crystal  space group  case  method  remark  result
TiHf2NbC4  R3m  neutral Ti-on-Nb antisite, 32-atom cell, from the pure elements  r2SCAN+SOC  doubtful: it includes the strain energy of another functional's geometry  E_f -0.55 eV
Ba2Ga4SnZn3  P-4m2  neutral V(Ga) defect (site 1 of 3), 30-atom cell, from the pure elements  SOGGA  doubtful: it includes the strain energy of another functional's geometry  E_f 1.29 eV
Au3GaLa2Zn4  P-4m2  In(Zn) defect (site 1 of 3), 1 in 16  vdW-DF2  -  density of states within about 0.4 eV of the Fermi energy 0.638 states/eV per atom
CoF6Sn  R-3  -  HISS  -  theoretical largest energy gap near the Fermi level 5.363 eV; theoretical energy gap between occupied and unoccupied states 5.363 eV; maximum local spin moment 2.756 Bohr magnetons
Cu2In5Sr  C2/m  -  DFT-PBEsol  -  V/N 22.4 Å³/atom
AgCr4Se4Te4Zn  Imm2  -  PET-OMat-S (machine-learned potential)  -  V/N 24.1 Å³/atom
In3Ni(100)  P42/mnm  16.9 Å film  DFT-HSE06  -  workfunction 4.21 eV
CoPt3(11-20)  R-3m  8.2 Å film  DFT-HSE06  -  magnetic moment per atom 0.92 Bohr magnetons per atom
Ag4BiSb  F-43m  Si(Bi) defect, 1 in 4  DFT-HSE06  doubtful: it includes the strain energy of another functional's geometry  substitution energy E_sub 1.11 eV
Pb2Sn3HgS6  P1  neutral Sn vacancy (site 1 of 3), 36-atom cell  DFT-PBEsol  -  avg. 1NN radial relaxation around the defect (+ outward, − inward) 0.134 angstrom; maximum host-atom displacement 0.407 angstrom
MnFeNiGa  F-43m  (110) surface, 8.0 Å film  PET-OMat-S (machine-learned potential)  -  surface formation energy 1.79 J/m²
LaAlGe  -  (110) film, about 8 Å thick, with Ga for the outermost Al  DFT-PBEsol  -  workfunction 3.59 eV
Rh4Sb3Sr2Y  P-4m2  neutral V(Sr) defect, 30-atom cell  MS-PBEl  doubtful: the average over energy may be far from the value at the Fermi level itself, and can even change the other way  density of states within about 0.4 eV of the Fermi energy 0.643 states/eV per atom
Ca3Cu4Sr(11-20)  P3m1  10.4 Å film  HISS  -  theoretical VBM–CBM gap 0.00 eV
Cs2NaVO4  P21/m  (010) surface, 12.3 Å film  DFT-HSE06  -  theoretical min. direct gap 4.979 eV
Ca2I6Pb  P-31m  neutral Pb(Ca) defect, 27-atom cell  DFT (LDA)  -  theoretical largest energy gap near the Fermi level 2.940 eV; theoretical energy gap between occupied and unoccupied states 2.940 eV